Cu2NiCoRu2Ti6 in I4mm; WC; density of states within about 0.4 eV of the Fermi level: 0.976 states/eV per atom
IrBaNaH6 in F-43m; RPA@r²SCAN; energy of formation: -0.54 eV/atom
IBrCl2 in P-1, under 4 GPa; HSE06+D3; calculated smallest direct gap: 2.398 eV
K3Ag3Bi2 in R-3m; HSE06 (remark: doubtful: it includes the strain energy of another functional's geometry); energy of formation: -0.33 eV/atom